We ran DD-PBE0 on HSE06 geometries on Os replacing In in c-In₂O₃ (charge +1, spin 1, on the In site with 6 O at a mean 2.18 Å, about Ci symmetry, nucleus: In with 6 O at 2.12 to 2.29 Å, 3.35 Å from the atom with the most spin, mean of 2 alike) (remark: the sign means little, as η is near 1) and found that its quadrupole coupling eQVzz/h of ¹¹⁵In is 131 MHz.